bare Cu(111), reaction [C5HF6O2]* + HfCl4 → Cl* + [C5HF6O2]HfCl3* at a full inhibitor layer of hexafluoroacetylacetone (enol) (bound by Hhfac → C5HO2F6* + ½ H2; 2.7 per nm²), 1.48 nm² cell by optB88-vdW//r2SCAN+rVV10 (remark: not checked against measurements; a higher saddle may lie on the way; the top may be a constrained point on the way into the layer) → ETS relative to the separated reactants 0.08 eV
hexagonal osmium (Os) [P6_3/mmc, no. 194], isolated [10-10] wire in vacuum, 1.16 nm in diameter,, temperature 300 K, axial current flow, 36 atoms in the 1D unit cell by PBEsol + non-self-consistent spin-orbit coupling on rescaled r2SCAN geometries (remark: not checked against measurements; functionals differ widely on its moments) → ballistic conductance Gb 5.51 G₀, ballistic electrical conductance divided by cross-section area 0.403 ×10¹⁵ S/m², (G_bal/A)/(G_bal/A)_bulk 0.369, ratio of electrical conductivity to that of the bulk for a common constant relaxation time 0.0643
Ru [P63/mmc], free-standing 0.64 nm thick (0001) film, 3 atomic layers, 300 K, current along [11-20] by PBEsol + non-self-consistent spin-orbit coupling on rescaled r2SCAN geometries (remark: not checked against measurements) → width-normalized ballistic conductance at ΔEF = -0.2 eV 12.0 G₀/nm, width-normalized ballistic conductance at ΔEF = -0.1 eV 12.8 G₀/nm, width-normalized ballistic conductance at ΔEF = +0.1 eV 13.8 G₀/nm, width-normalized ballistic conductance at ΔEF = +0.2 eV 14.1 G₀/nm
aqueous conversion of [Sr(C6H4O2)(H2O)6] (distorted dodecahedral, singlet, ligand bound by 2 phenolic O) to [Sr(C6H5O2)(OH)(H2O)6] (capped square antiprismatic, singlet, ligand bound by 1 phenolic O and 1 phenolic OH, protonated at coordinated phenolic O), balanced by liquid water; ligand, in any protonation state: catecholate by LC-ωPBE-D3(BJ)/SMD//B3LYP-D4 with no outer waters (remark: not checked against measurements) → Gibbs energy change under standard-state conditions at 25 °C 31.7 kJ/mol
gas-phase reaction e + GeFBr2 → GeFBr + Br⁺ + 2e by ωB97M-V//ωB97X-D3(BJ) (remark: not checked against measurements) → reaction threshold energy from thermochemistry at 0 K 12.91 eV
a-HfO2 with an OH site density of 6.7 sites/nm², reaction Hf(NMe2)4 → HfC8H24N4(H)* (in which the surface's O-H bond parts, with what it took from the surface in brackets; Hf(NMe2)4 = tetrakis(dimethylamido)hafnium) at a full inhibitor layer of methoxytrimethylsilane (bound by SiMe3(OMe) + H* → SiC3H9* + CH4O; 2.5 per nm²), cell footprint 1.19 nm² by ωB97M-V//r2SCAN+rVV10 (remark: not checked against measurements; a product has no bond to the surface, and might desorb; one patch of a glass that a learned potential made) → adsorbed-product state energy with respect to the isolated reactants -0.90 eV
polar orthorhombic (Pca21) ZrO2 with Mg on 3.12% of the cation sites and compensating vacancies on 1.56% of the O sites, (001)-oriented film, ε = -2% (biaxial), one Zr31MgO63 special quasirandom structure, monodomain, x1 along the long cell axis, x3 along P referenced to fluorite by r²SCAN (remark: not checked against measurements; functionals disagree widely) → d33,f along the film normal -1.30 pm/V
α-cristobalite SiO2(101) slab with single (Q3) silanols at a coverage of 4.9 nm⁻², S atom (in Cl2HHfS; bonded to H and Hf; accepting an H bond from O) of the adsorbed product of the step O-HfCl3* + H2S → O-HfCl2(SH)* + HCl (earlier: HfCl4 binds at O-H and loses Cl as HCl), surface concentration Γ = 0.61 nm⁻² by r2SCAN+rVV10 (remark: the product may have lower forms) → bonded S–H distance 1.34 angstrom, bonded S–Hf distance 2.48 angstrom, H-to-acceptor distance in the hydrogen bond received from oxygen 2.23 angstrom, vertical position with respect to the top non-H surface atom prior to adsorption 1.8 angstrom
gas-phase DEA process e⁻ + Nb(OH) → Nb + OH⁻ by CCSD(T)//ωB97X-D3(BJ) (remark: not checked against measurements) → reaction threshold energy from thermochemistry at 0 K 3.01 eV
perovskite BaTiO3, (001) film at -3% biaxial strain, space group P4mm, pseudocubic axes a ≤ b by r2SCAN+rVV10 (remark: not checked against measurements) → average polar displacement of Ti along a 0.000 angstrom, average polar shift of Ti in the b direction 0.000 angstrom, average polar shift of Ti in the c direction 0.232 angstrom
Al(N(CH3)2)2[CH3C(NCH3)2] surface species on the Al/Co-terminated (110) facet of CoAl, Me-amd: N,N'-dimethylacetamidinate by r2SCAN+rVV10//rev-vdW-DF2 (remark: the same calculation in rev-vdW-DF2 missed its lab check; the slab's lower magnetic state isn't used) → adsorption energy ΔE_ads (exothermic negative) -2.47 eV, formation energy (reference phases: Al(s), CH4(g), NH3(g), H2(g)) 5.30 eV
gaseous Mo(cod)(CO)4, name: tetracarbonyl(1,5-cyclooctadiene)molybdenum by r2SCAN-D4//ωB97X-D3(BJ) (remark: not checked against measurements) → vertical ionization energy 7.39 eV, first adiabatic ionization energy 7.24 eV, EA (adiabatic) 0.40 eV, anion vertical electron detachment energy (VEDE) 1.28 eV
gas-phase dissociative ionization e⁻ + SeH(OMe) → Se(OMe)⁺ + H + 2 e⁻ by r2SCAN-D4//ωB97X-D3(BJ) (remark: not checked against measurements) → reaction threshold energy from thermochemistry at 0 K 11.54 eV
wurtzite AlN with 20.8% B on the cation sublattice, fully relaxed, single Al38B10N48 SQS by r²SCAN (remark: the same calculation in r2SCAN+rVV10 missed its lab check) → high-frequency relative permittivity ε∞ perpendicular to c 4.35, high-frequency dielectric constant parallel to the c axis 4.52
reaction Al(N(CH3)3)* → Al* + N(CH3)3* on Al-terminated θ-CuAl2(001) by optB88-vdW//rev-vdW-DF2 (remark: the same calculation in rev-vdW-DF2 missed its lab check) → ETS − EIS, with the adsorbed reactant as initial state 0.41 eV
HfF4(100) slab, reaction Hf(SCH3)2* + 2 F* → Hf vacancy + HfF2(SCH3)2(g) at a top Hf atom (originally bonded to 6 F), simulation cell with a 1.52 nm² cross-section parallel to the surface by ωB97M-V//r2SCAN+rVV10 (remark: not checked against measurements; a state may be metastable) → ΔE_des of the etch product 4.12 eV